DFT-r2SCAN run on Ag2TiF6 (space group P-31m) finished: volume = 14.4 Å³/atom